amorphous oxide with a metal composition of In:Ga:Zn = 1:2:1, Ga atom (bonded to 4 O; 2.30 Å from the defect) at interstitial H (charge +1; as a hydroxyl; nearest metals Ga at 2.3 Å, Ga at 2.6 Å, In at 2.7 Å, Ga at 2.8 Å and In at 3.0 Å) by r2SCAN meta-GGA (remark: such values missed their lab check; a learned potential made the glass) → NQCC C_Q for Ga-71 -22.8 MHz, EFG asymmetry parameter η 0.22
non-crystalline Ga-Zn oxide of metal composition Ga:Zn = 1:1, Ga atom (bonded to 4 O; 3.85 Å from the defect) at interstitial H (charge +1; as a hydroxyl; nearest metals Zn at 2.5 Å, Ga at 2.5 Å, Ga at 2.5 Å, Ga at 2.6 Å and Zn at 2.8 Å) by HSE06 on r²SCAN geometries (remark: such values missed their lab check; a learned potential made the glass; includes a lasting rearrangement of the glass) → NQCC C_Q for Ga-71 12.2 MHz
amorphous oxide with a metal composition of In:Ga:Zn = 2:3:1, Ga atom (with a share of the trapped electrons; neighbours O at 1.91, 1.93 and 1.98 Å; nearest metal Zn at 2.46 Å; 1.99 Å from the defect) at an O vacancy holding one H (charge -1; as H on metal; the missing O was bonded to 1 In, 2 Ga and 1 Zn; nearest metals Zn at 1.6 Å, Ga at 2.0 Å, Ga at 2.1 Å, In at 2.5 Å and Ga at 2.9 Å) by LAK on r²SCAN geometries (remark: such values missed their lab check; a learned potential made the glass; it may ionize in a larger cell; metals trap two of the electrons, and in HSE06 such forms are almost never as stable as charge +1) → NQCC C_Q for Ga-71 -28.4 MHz, EFG asymmetry parameter η 0.36
amorphous oxide with a metal composition of In:Ga:Zn = 2:1:3, Ga atom (bonded to 5 O at 1.89 to 2.03 Å), defect-free, melt-quenched sample 4 by HSE06 on r²SCAN geometries (remark: such values missed their lab check; a learned potential made the glass) → NQCC C_Q for Ga-71 22.2 MHz